Compound & Space group & Case & Functional & Remark & Result \\
\hline
(110)-oriented Cu4Si surface & I4/m, No. 87 & 7.9 Å film & r2SCAN & - & DOS near EF (about ±0.2 eV) 0.306 states/eV per atom \\
(100)-oriented BaFeSi3 surface & I4mm, No. 107 & 12.7 Å film & PBEsol & doubtful & DOS near EF (about ±0.2 eV) 0.734 states/eV per atom; spin polarization near the Fermi level -12.01 %; largest on-site spin moment 2.066 Bohr magnetons \\